RbKHgSb (P-3m1, #164); HSE06 hybrid DFT (remark: doubtful: it includes the strain energy of another functional's geometry); energy relative to the P-6m2 structure -3.12 meV/atom
ScAuGa (P-62m, #189); SCAN (remark: doubtful: it includes the strain energy of another functional's geometry); energy relative to the P-6m2 structure -19.54 meV/atom
Mn2MoN (R-3m); HSE06 hybrid DFT (remark: not the ground state; doubtful: it includes the strain energy of another functional's geometry); energy relative to the P-6m2 structure -248.8 meV/atom
CaAuAs (I41md, #109); HSE06 hybrid DFT (remark: doubtful: it includes the strain energy of another functional's geometry); energy relative to the P-6m2 structure 39.71 meV/atom
BaAuSn (P63/mmc, #194); LDA (VWN) (remark: doubtful: it includes the strain energy of another functional's geometry); energy relative to the P-6m2 structure 22.40 meV/atom
2H-tantalum disulfide; RPA@r²SCAN; energy relative to the P-6m2 structure -1.53 meV/atom